{"compound": "the third transition state in the aqueous cleavage of the In-O bond of In(OH)2(H2O)-OSi(OH)3 (a cluster model of a silicate of In) by HF with H3O⁺", "system": "3 further explicit waters, etchant at 1 mol/L, its parts already together, a path on which the metal first binds the new group; at this point: In-O breaks", "method": "ωB97M-V/SMD//B3LYP-D4", "In–O(leaving group) Wiberg bond index": 0.14, "IAO net charge q(In) of the central atom [e]": 1.62, "IAO atomic charge on the departing O atom [e]": -0.88}